## α-alumina (space group R-3c), substitutional Cr impurity at the Al site, charge +1, spin 1, about C1 symmetry, nucleus: Al with 6 O at 1.83 to 2.01 Å, 2.83 Å from the atom with the most spin, mean of 2 alike
PBEsol on HSE06 geometries results
net spin on the atom (in its Voronoi cell): 0.003 electrons